Formula; Symmetry; Case; Functional; Remark; Result
cubic TiO₂; Fd3̄m, #227; (001) plane strained biaxially by +2.25%, remaining dimensions unchanged; GFN1-xTB (tight binding); -; "energy relative to the unstrained cell 9.131 meV/atom; mean in-plane stress, positive in tension 2.921 GPa"
monoclinic GeSi₃; P2/m, #10; -2.4% equibiaxial strain in (100); DFT-LDA; -; "energy relative to the unstrained cell 16.14 meV/atom; mean in-plane stress, positive in tension -5.317 GPa"
cubic VS₂; Pa3̄, #205; -2% equibiaxial strain in (001); CHGNet 0.3.0 (machine-learned potential); -; "energy relative to the unstrained cell 7.863 meV/atom; mean in-plane stress, positive in tension -4.325 GPa"
monoclinic GeSi₃O₈; P2/m, #10; +3% strain along [100], no Poisson relaxation; DFT (PBEsol); doubtful; energy relative to the unstrained cell 7.957 meV/atom
cubic SrSnNbTiO₆; F4̄3m, #216; +0.75% equibiaxial strain in (001); PET-OMAD-S (machine-learned potential); -; "energy relative to the unstrained cell 1.550 meV/atom; mean in-plane stress, positive in tension 2.647 GPa"
trigonal Ag₂CuIn; P3m1, #156; +6.75% shear, axes [112̄0] and [0001]; PET-OMat-S (machine-learned potential); -; "energy relative to the unstrained cell 8.502 meV/atom; shear stress 2.123 GPa"
tetragonal Cu₂GaAlTe₄; I4̄, #82; (001) plane strained biaxially by +1%, remaining dimensions unchanged; DFT (PBEsol); -; "energy relative to the unstrained cell 1.926 meV/atom; mean in-plane stress, positive in tension 1.188 GPa"
LaNi3; R-3m; -2% uniaxial strain along [1-100]; DFT (PBEsol); -; "energy relative to the unstrained cell 2.140 meV/atom; uniaxial stress, positive in tension -2.443 GPa"
L12 Ni₃Mn; Pm3̄m, #221; -1% equibiaxial strain in (111); MACE-MPA-0 (machine-learned potential); -; "energy relative to the unstrained cell 2.974 meV/atom; mean in-plane stress, positive in tension -4.262 GPa"
ScGe₂SbS₅; -; free-standing 2D crystal, ε_biax = +1.5% in plane; DFT (PBEsol); -; "energy relative to the unstrained cell 3.592 meV/atom; mean in-plane stress, positive in tension 2.695 N/m"
monoclinic AlNbO₄; C2/m, #12; ε_[100] = +1%, uniaxial; PET-OMat-S+D3(BJ) (machine-learned potential); -; "energy relative to the unstrained cell 0.829 meV/atom; uniaxial stress, positive in tension 2.174 GPa"
cubic RbCdF₃; Pm3̄m, #221; (110) plane strained biaxially by -2.25%, remaining dimensions unchanged; WC; -; "energy relative to the unstrained cell 8.531 meV/atom; mean in-plane stress, positive in tension -3.668 GPa"
YAlO3; R-3c; -3.6% uniaxial strain along [0001]; PET-OMat-S (machine-learned potential); -; "energy relative to the unstrained cell 14.23 meV/atom; uniaxial stress, positive in tension -12.58 GPa"
rhombohedral MgZnGe₂O₆; R3, #146; -2.4% strain along [112̄0], no Poisson relaxation; PBE+D3(BJ); -; "energy relative to the unstrained cell 6.349 meV/atom; uniaxial stress, positive in tension -8.392 GPa"
rhombohedral Hf₅C₂N₃; R3̄m, #166; -4.5% equibiaxial strain in (0001); SevenNet-l3i5 (machine-learned potential); -; "energy relative to the unstrained cell 76.77 meV/atom; mean in-plane stress, positive in tension -23.73 GPa"
hexagonal Ti₃MoS₈; P6̄m2, #187; ε_[112̄0] = +1.6%, uniaxial; PBE+D3(BJ); -; "energy relative to the unstrained cell 1.975 meV/atom; uniaxial stress, positive in tension 2.298 GPa"
rhombohedral LaYAl₂O₆; R32, #155; -1.2% equibiaxial strain in (0001); DFT (PBEsol); -; "energy relative to the unstrained cell 4.768 meV/atom; mean in-plane stress, positive in tension -5.846 GPa"
monoclinic In₄NPAs₂; Cm, #8; +1.6% equibiaxial strain in (001); PET-OMAD-S (machine-learned potential); -; "energy relative to the unstrained cell 3.717 meV/atom; mean in-plane stress, positive in tension 1.561 GPa"
LuNi5; P6/mmm; -1.2% biaxial strain in the (11-20) plane; MACE-MPA-0 (machine-learned potential); -; "energy relative to the unstrained cell 3.593 meV/atom; mean in-plane stress, positive in tension -3.665 GPa"
CuPt-ordered InGaAs2; R3m; -1.2% biaxial strain in the (0001) plane; DFT-LDA; -; "energy relative to the unstrained cell 3.045 meV/atom; mean in-plane stress, positive in tension -1.679 GPa"
monoclinic W₃Mo₂; C2/m, #12; +4.5% shear, axes [001] and [010]; EAM (force field); -; "energy relative to the unstrained cell 13.94 meV/atom; shear stress 6.275 GPa"
orthorhombic Sr₂HfTiO₆; Amm2, #38; -2.4% equibiaxial strain in (001); MACE-MPA-0+D3(BJ) (machine-learned potential); -; "energy relative to the unstrained cell 16.04 meV/atom; mean in-plane stress, positive in tension -8.405 GPa"
monoclinic ZrO2; P21/c; +0.75% biaxial strain in the (001) plane; SevenNet-l3i5 (machine-learned potential); -; "energy relative to the unstrained cell 1.509 meV/atom; mean in-plane stress, positive in tension 2.621 GPa"
monoclinic Zr₃TiNb₂N₆; Pm, #6; ε_[100] = +1%, uniaxial; PET-OMAD-S (machine-learned potential); -; "energy relative to the unstrained cell 0.925 meV/atom; uniaxial stress, positive in tension 2.687 GPa"